{"formula": "Ga4Al3Sb4As3", "sg": "Imm2", "xc": "DFT (PBEsol)", "transverse sound velocity vt of the polycrystalline aggregate [km/s]": 2.630, "Debye characteristic temperature from elastic data [K]": 293.1, "mh* (harmonic average over directions) [m_e]": 0.094}
{"formula": "TaSn2", "sg": "P6422", "xc": "DFT (PBEsol)", "transverse sound velocity vt of the polycrystalline aggregate [km/s]": 2.562, "Debye characteristic temperature from elastic data [K]": 311.2}
{"formula": "Ba2Pd2TeSeO12", "sg": "C2", "xc": "DFT (PBEsol)", "transverse sound velocity vt of the polycrystalline aggregate [km/s]": 2.724, "Debye characteristic temperature from elastic data [K]": 371.4}
{"formula": "NbPt2", "sg": "Immm", "xc": "DFT (PBEsol)", "transverse sound velocity vt of the polycrystalline aggregate [km/s]": 2.682, "Debye characteristic temperature from elastic data [K]": 357.6}
{"formula": "Hf3ScGe4Sb4", "sg": "P-1", "xc": "PET-OMat-S (machine-learned potential)", "transverse sound velocity vt of the polycrystalline aggregate [km/s]": 2.451, "Debye characteristic temperature from elastic data [K]": 292.7}
{"formula": "PtNi6Cu", "sg": "P4/mmm", "xc": "r2SCAN meta-GGA", "transverse sound velocity vt of the polycrystalline aggregate [km/s]": 2.937, "Debye characteristic temperature from elastic data [K]": 435.4}
{"formula": "Na2BrI", "sg": "P4/mmm", "xc": "r2SCAN meta-GGA", "transverse sound velocity vt of the polycrystalline aggregate [km/s]": 1.815, "Debye characteristic temperature from elastic data [K]": 192.4}
{"formula": "CaCoRuGe2", "sg": "F222", "case": "F222 order", "xc": "SevenNet-0 (machine-learned potential)", "transverse sound velocity vt of the polycrystalline aggregate [km/s]": 2.172, "Debye characteristic temperature from elastic data [K]": 279.5}
{"formula": "EuRuAs", "sg": "P4/nmm", "xc": "rVV10", "transverse sound velocity vt of the polycrystalline aggregate [km/s]": 2.228, "Debye characteristic temperature from elastic data [K]": 266.0}
{"formula": "Ba3EuTi4O10", "sg": "I4/mmm", "xc": "r2SCAN meta-GGA", "transverse sound velocity vt of the polycrystalline aggregate [km/s]": 3.660, "Debye characteristic temperature from elastic data [K]": 500.6}
{"formula": "InFeRh4Al2", "sg": "P4/mmm", "xc": "r2SCAN meta-GGA", "remark": "not the ground state", "transverse sound velocity vt of the polycrystalline aggregate [km/s]": 2.937, "Debye characteristic temperature from elastic data [K]": 405.3}
{"formula": "Ir6SnGe", "sg": "P4/nbm", "xc": "SevenNet-l3i5 (machine-learned potential)", "transverse sound velocity vt of the polycrystalline aggregate [km/s]": 1.560, "Debye characteristic temperature from elastic data [K]": 212.8}
{"formula": "Sr2NiO3I", "sg": "P4/nmm", "xc": "r2SCAN meta-GGA", "transverse sound velocity vt of the polycrystalline aggregate [km/s]": 1.991, "Debye characteristic temperature from elastic data [K]": 250.0}
{"formula": "YPd", "sg": "Cmcm", "case": "using the YCu cell parameters", "xc": "r2SCAN meta-GGA", "transverse sound velocity vt of the polycrystalline aggregate [km/s]": 2.017, "Debye characteristic temperature from elastic data [K]": 243.2}
{"formula": "CaAg6Sb2", "sg": "P4/mmm", "xc": "DFT (PBEsol)", "remark": "doubtful", "transverse sound velocity vt of the polycrystalline aggregate [km/s]": 1.606, "Debye characteristic temperature from elastic data [K]": 196.3}
{"formula": "Sc4CoCu3", "sg": "P4/mmm", "xc": "DFT (PBEsol)", "transverse sound velocity vt of the polycrystalline aggregate [km/s]": 2.836, "Debye characteristic temperature from elastic data [K]": 374.4}
{"formula": "Ca2FeRu3Si2P2", "sg": "Cm", "xc": "PET-OMat-S (machine-learned potential)", "transverse sound velocity vt of the polycrystalline aggregate [km/s]": 3.643, "Debye characteristic temperature from elastic data [K]": 474.9}
{"formula": "CuAgZnBr4", "sg": "P1", "case": "67% unlike-species pairs, P1 ordering", "xc": "GFN1-xTB (tight binding)", "transverse sound velocity vt of the polycrystalline aggregate [km/s]": 1.163, "Debye characteristic temperature from elastic data [K]": 126.5}
{"formula": "Ca2BiNbO6", "sg": "C2/m", "xc": "DFT (PBEsol)", "transverse sound velocity vt of the polycrystalline aggregate [km/s]": 3.087, "Debye characteristic temperature from elastic data [K]": 429.8}
{"formula": "Zr2ZnAl", "sg": "Pmmm", "xc": "GAM", "transverse sound velocity vt of the polycrystalline aggregate [km/s]": 3.017, "Debye characteristic temperature from elastic data [K]": 375.3}
{"formula": "TiTa2Mo", "sg": "P42/mmc", "xc": "PET-MAD-S 1.6 (machine-learned potential)", "transverse sound velocity vt of the polycrystalline aggregate [km/s]": 2.011, "Debye characteristic temperature from elastic data [K]": 260.5}
{"formula": "Cd2SeTe", "sg": "P-4m2", "xc": "r2SCAN meta-GGA", "transverse sound velocity vt of the polycrystalline aggregate [km/s]": 1.610, "Debye characteristic temperature from elastic data [K]": 169.9}
{"formula": "Gd4BiSbN4", "sg": "P4/mmm", "xc": "r2SCAN meta-GGA", "transverse sound velocity vt of the polycrystalline aggregate [km/s]": 1.552, "Debye characteristic temperature from elastic data [K]": 185.5}
{"formula": "AgAlGeS4", "sg": "C2", "xc": "PET-MAD-S 1.6 (machine-learned potential)", "transverse sound velocity vt of the polycrystalline aggregate [km/s]": 2.236, "Debye characteristic temperature from elastic data [K]": 262.7}